First-principles data

* TiSi₂ in Fddd, no. 70, randomly placed Al atoms on Si sites, concentration 9% on the silicon sublattice, 6.2 per 100 sites overall: DFT-PBEsol electronic density of states at the Fermi energy, N(EF) 0.43 states/(eV atom)
* Co in P6₃/mmc, no. 194, free-standing 2.98 nm thick (10-10) film, 28 atomic layers, Co termination top and bottom, bulk-truncated d12 = 0.71 Å: DFT-PBEsol (remark: a lower magnetic state may have been missed) electronic density of states at the Fermi energy, N(EF) 0.850 states/(eV atom)
* Rh in Fm3̄m, no. 225, free-standing 2.96 nm thick (110) film, thickness of 22 atomic planes: PBEsol + non-self-consistent spin-orbit coupling on rescaled r²SCAN geometries (remark: functionals differ widely on its moments) electronic density of states at the Fermi energy, N(EF) 1.37 states/(eV atom)
* HfN in Fm3̄m, no. 225, free-standing 0.62 nm diameter [100] nanowire, 12-atom Hf₆N₆ repeat unit: PBEsol + non-self-consistent spin-orbit coupling on rescaled r²SCAN geometries electronic density of states at the Fermi energy, N(EF) 0.423 states/(eV atom)
* amorphous Ti36Si54N10, melt-quenched: DFT-PBEsol (remark: a learned potential made the glass) D(EF) 0.51 states/(eV atom)
* ScAl₃ in Pm3̄m, no. 221, randomly placed Ni atoms on Al sites, concentration 4% on the aluminum sublattice, 2.9 per 100 sites overall: DFT-PBEsol electronic density of states at the Fermi energy, N(EF) 0.33 states/(eV atom)
* amorphous phase of Ti₅₄W₃₆N₁₀, liquid-quenched: DFT-PBEsol (remark: a learned potential made the glass) D(EF) 0.95 states/(eV atom)
* TaAs in I4₁md, no. 109, free-standing 1.17 nm thick (001) film, asymmetric slab of 8 atomic layers, ordered N adlayer (8.4 atoms/nm²) on the Ta-terminated top surface: RPBE on rescaled r²SCAN geometries electronic density of states D(EF) per atom of the conducting material 0.432 states/(eV atom)
* AlSc in Pm3̄m, no. 221, free-standing 1.32 nm diameter [100] nanowire, 24-atom Al₁₂Sc₁₂ repeat unit: RPBE on rescaled r²SCAN geometries electronic density of states at the Fermi energy, N(EF) 0.816 states/(eV atom)